r2SCAN meta-GGA predicts that rhombohedral La6RhIrPt2 (R3) has an EFG tensor eigenvalue Vzz for Rh of -1.28 ×10²¹ V/m² and an asymmetry parameter η of the Rh EFG tensor of 0.00. r2SCAN+rVV10 predicts that orthorhombic Ag5PTe2Se4 (Amm2) has an EFG tensor eigenvalue Vzz for P of 0.67 ×10²¹ V/m², an asymmetry parameter η of the P EFG tensor of 0.74, an EFG tensor eigenvalue Vzz for Te of 47.3 ×10²¹ V/m² and an asymmetry parameter η of the Te EFG tensor of 0.31. r2SCAN meta-GGA gives cubic ZrRh3B (Pm-3m) an EFG tensor eigenvalue Vzz for Zr of 0.00 ×10²¹ V/m², an EFG tensor eigenvalue Vzz for Rh of -3.69 ×10²¹ V/m², an asymmetry parameter η of the Rh EFG tensor of 0.00 and an EFG tensor eigenvalue Vzz for B of 0.00 ×10²¹ V/m². r2SCAN meta-GGA predicts that rhombohedral CuCo2FeCr8S16 (R3m) has an EFG tensor eigenvalue Vzz for Cu of 0.37 ×10²¹ V/m², an asymmetry parameter η of the Cu EFG tensor of 0.00, a Cu quadrupolar coupling constant CQ (absolute value) of 1.95 MHz, a frequency of the uppermost Cu NQR line of 0.975 MHz, an EFG tensor eigenvalue Vzz for Fe of -1.22 ×10²¹ V/m² and an asymmetry parameter η of the Fe EFG tensor of 0.00. r2SCAN meta-GGA gives rhombohedral YAu2Zn (R-3m) an EFG tensor eigenvalue Vzz for Y of -1.73 ×10²¹ V/m², an asymmetry parameter η of the Y EFG tensor of 0.00, an EFG tensor eigenvalue Vzz for Zn of 5.47 ×10²¹ V/m², an asymmetry parameter η of the Zn EFG tensor of 0.00, a Zn quadrupolar coupling constant CQ (absolute value) of 16.1 MHz and a frequency of the uppermost Zn NQR line of 4.84 MHz. r2SCAN meta-GGA predicts that cubic Hf3Zn3N (Fd-3m) has an EFG tensor eigenvalue Vzz for Hf of -15.3 ×10²¹ V/m², an asymmetry parameter η of the Hf EFG tensor of 0.35, a Hf quadrupolar coupling constant CQ (absolute value) of 1244 MHz, a frequency of the uppermost Hf NQR line of 263 MHz, an EFG tensor eigenvalue Vzz for N of -0.67 ×10²¹ V/m² and an asymmetry parameter η of the N EFG tensor of 0.00. r2SCAN+U predicts that monoclinic MnV5O12 (C2) has an EFG tensor eigenvalue Vzz for Mn of 2.69 ×10²¹ V/m², an asymmetry parameter η of the Mn EFG tensor of 0.95, a Mn quadrupolar coupling constant CQ (absolute value) of 21.4 MHz and a frequency of the uppermost Mn NQR line of 5.71 MHz. r2SCAN meta-GGA predicts that rhombohedral BaCa3(CO3)4 (R32) has an EFG tensor eigenvalue Vzz for Ba of -8.44 ×10²¹ V/m², an asymmetry parameter η of the Ba EFG tensor of 0.00, a Ba quadrupolar coupling constant CQ (absolute value) of 48.2 MHz, a frequency of the uppermost Ba NQR line of 24.1 MHz, an EFG tensor eigenvalue Vzz for Ca of -1.08 ×10²¹ V/m² and an asymmetry parameter η of the Ca EFG tensor of 0.71. r2SCAN meta-GGA predicts that LaAg3Al (I4mm) has an EFG tensor eigenvalue Vzz for La of 3.53 ×10²¹ V/m², an asymmetry parameter η of the La EFG tensor of 0.00, a La quadrupolar coupling constant CQ (absolute value) of 17.6 MHz, a frequency of the uppermost La NQR line of 3.77 MHz, an EFG tensor eigenvalue Vzz for Al of -0.26 ×10²¹ V/m² and an asymmetry parameter η of the Al EFG tensor of 0.00. r2SCAN meta-GGA predicts that monoclinic Ti5TaC5 (C2/m) has an EFG tensor eigenvalue Vzz for Ta of 3.17 ×10²¹ V/m², an asymmetry parameter η of the Ta EFG tensor of 0.18, a Ta quadrupolar coupling constant CQ (absolute value) of 243 MHz and a frequency of the uppermost Ta NQR line of 52.0 MHz. r2SCAN meta-GGA predicts that BiAlTeO6 (P312) has an EFG tensor eigenvalue Vzz for Bi of -11.3 ×10²¹ V/m², an asymmetry parameter η of the Bi EFG tensor of 0.00, a Bi quadrupolar coupling constant CQ (absolute value) of 115 MHz, a frequency of the uppermost Bi NQR line of 19.1 MHz, an EFG tensor eigenvalue Vzz for Al of 0.49 ×10²¹ V/m² and an asymmetry parameter η of the Al EFG tensor of 0.00. r2SCAN meta-GGA gives orthorhombic CoNi5Al6 (Cmmm) an EFG tensor eigenvalue Vzz for Co of 0.71 ×10²¹ V/m², an asymmetry parameter η of the Co EFG tensor of 0.10, a Co quadrupolar coupling constant CQ (absolute value) of 7.23 MHz and a frequency of the uppermost Co NQR line of 1.55 MHz.